r2SCAN+rVV10 predicts that the reaction GeH3Cl(g) → GeH3* + Cl* (dissociative adsorption) at two neighbouring rebonded atoms at a step's foot (bare Si and bare Si) on otherwise H-passivated Si(001)-2×1 surface with rebonded SB steps (periodic surface cell, 4.73 nm²) has a Ge-Si distance at the transition state (a bond that the reaction forms) of 3.25 Å, a Cl-Si distance at the transition state (a bond that the reaction forms) of 2.28 Å, a Ge-Cl distance at the transition state (a bond that the reaction breaks) of 2.40 Å and a lower bound on the transition state's imaginary frequency of 181 cm-1.